Task: estimate the r2SCAN+rVV10 result for a neutral N atom on Si's site in Si(001)-(2×1)-Cl surface (cell cross-section 2.36 nm² parallel to the surface).
Answer: mean length of the N atom's bonds to the host (in the ninth atomic layer) 1.85 Å and mean length of the N atom's bonds to the host (in the top atomic layer, without that site's Cl) 1.81 Å